Calculated properties

Q: What does r²SCAN give for LaAsO in C2/m, monoclinic?
A: The G-modulus is 35 GPa and the Young's modulus (Y) is 92 GPa.

Q: What does r²SCAN give for Li2BC9 in Amm2, orthorhombic?
A: The bulk modulus B is 155 GPa.

Task: estimate the Boltzmann equation in r2SCAN result for ErWB4 in P6/mmm, hexagonal.
Answer: ratio of coherence conductivity κc to total lattice thermal conductivity κL at room temperature (BTE with the r2SCAN functional) 0.41 % and average phonon linewidth-to-frequency ratio at room temperature from the Boltzmann transport equation with r2SCAN 0.43 %

Task: estimate the r2SCAN+rVV10 result for Li2BiSbSeS3 in R3m, rhombohedral.
Answer: average volume per atom 21 Å^3/atom

Q: What does r2SCAN's bands fitted to HSE06's (with spin-orbit coupling) give for Tl4Si2Te5Se in C2, monoclinic?
A: The HSE06+SOC band gap of the bands used is 0.83 eV.

Q: What does HSE06 give for delafossite LaCuO2 in R-3m (temperature: 300)?
A: The κph at room temperature along the most thermally conductive direction, from the BTE at the HSE06 level is 25.46 W/m·K, the isotopically pure mean κL at room temperature (HSE06, BTE) is 18.26 W/m·K, the four-phonon scattering rate normalized to the total rate for heat-carrying phonons at room temperature (BTE at the HSE06 level) is 11.3 %, the mean free path above which phonons carry half of the heat at room temperature (Boltzmann transport, HSE06) is 184.6 nm, the HSE06 lattice thermal conductivity in the a direction at room temperature from the phonon BTE is 14.56 W/m·K and the HSE06 phonon thermal conductivity in the b direction at room temperature from Boltzmann transport theory is 14.56 W/m·K.

Task: estimate the AMSET without the carriers' screening of phonons (r2SCAN's bands fitted to HSE06's, with spin-orbit coupling) result for Mg3N2 in Ia-3.
Answer: relative contribution of polar optical phonons to hole scattering in the pure crystal at 900 K 80 %, best-to-worst-axis S²σ ratio at 900 K from AMSET, at the hole concentration that maximises the best-axis S²σ 1.0, maximum p-type power factor along the best axis at 900 K from AMSET 6.0 μW/(cm K²), electrical conductivity σ computed with AMSET for 10¹⁹ cm⁻³ hole doping at 900 K 1 S/cm and hole mobility at p = 10¹⁹ cm⁻³ and 900 K (AMSET) 1 cm² V⁻¹ s⁻¹

Task: estimate the r2SCAN+rVV10, for the best-conducting or the mean polarisation result for Sc2AsTe in P63/mmc, hexagonal (remark: above a zero of ε1 at 1.01 eV that is too damped to count).
Answer: lowest plasmon energy for the most conductive or the average polarisation 17.07 eV